formula & symmetry & case & functional & remark & result \\
\hline
Ta$_4$CuTe$_4$Se$_4$ & F$\bar{4}$3m, no. 216 & Se$_{\mathrm{Te}}$[0] center, cell size N$_{atoms}$ = 52 & optB86b-vdW & - & electronic density of states near the Fermi level (within about 0.4 eV) 0.699 states/eV per atom \\
W$_3$MoSSe$_7$ & Pm, no. 6 & V$_{\mathrm{Se}}$[0] center (site 6 of 7), 24-atom cell, μ$_i$ = μ$_i$(pure element) & vdW-DF-cx & doubtful: it includes the strain energy of another functional's geometry & formation energy E$_f$ 3.23 eV \\
ZrCoPt2 & I4/mmm & - & PBEsol+DMFT & - & largest long-lived d-shell local moment in the paramagnetic state 1.207 μB; max. d-shell μ$_{inst}$ 1.706 μB \\
RbCrI$_3$ (rubidium chromium iodide) & C2/m, no. 12 & (100)-oriented surface, 13.6 Å thick & r2SCAN & - & maximum local spin moment 3.863 μB \\
Mn-Ni-Ga compound MnNi$_6$Ga & P4/mmm, no. 123 & Mo$_{\mathrm{Mn}}$ center, 1/4 substitution & r2SCAN & - & electronic density of states near the Fermi level (within about 0.4 eV) 0.645 states/eV per atom; DOS spin polarization near E$_F$ -28.35 %; net μ$_{spin}$ per cell 20.32 μB; maximum local spin moment 3.735 μB \\
Hf$_4$Ni$_3$P$_8$ (hafnium nickel phosphide) & P$\bar{4}$m2, no. 115 & Se$_{\mathrm{P}}$ center (site 3 of 4), dopant: Se, 12.5% & PBEsol & - & electronic density of states near the Fermi level (within about 0.4 eV) 0.385 states/eV per atom \\
YRuSi (yttrium ruthenium silicide) & P4/nmm, no. 129 & (100)-oriented surface, 6.2 Å thick & r2SCAN & - & electronic density of states near the Fermi level (within about 0.2 eV) 0.692 states/eV per atom \\
Mg-Nb-Ir compound MgNb$_2$Ir$_2$ & P4/mbm, no. 127 & (100)-oriented surface, 11.5 Å thick & HSE06 & doubtful: it includes the strain energy of another functional's geometry & surface energy σ 2.71 J/m² \\
BeNaAgSiSe$_4$ & I$\bar{4}$, no. 82 & - & PBEsol & - & volumetric mass density 4.465 g/cm3; nearest-neighbor distance averaged over all atoms 2.351 Å; lattice parameter a 6.084 Å; lattice constant c 9.724 Å; mean nearest-neighbour (NN) distance of silver for a coordination number of 4 2.686 Å; mean nearest-neighbour (NN) distance of sodium for a coordination number of 4 2.757 Å \\
GeCu$_2$O$_4$ & Fddd, no. 70 & W$_{\mathrm{Ge}}$ center, 1/4 substitution & HSE06 & - & calculated largest E$_g$ near the Fermi energy 2.489 eV; calculated energy of the lowest unoccupied state relative to the highest occupied state 0.108 eV; net μ$_{spin}$ per cell 0.000 μB; maximum local spin moment 0.692 μB \\
La-Ru-Zn compound La$_2$RuZn$_4$ & P4/nmm, no. 129 & (100)-oriented surface, 10.6 Å thick & r2SCAN & - & workfunction 3.76 eV \\
Co-Cu compound Co$_2$Cu$_5$ & C2/m, no. 12 & (100)-oriented surface, 4.1 Å thick & r2SCAN & - & total magnetic moment per atom 0.56 μB/atom \\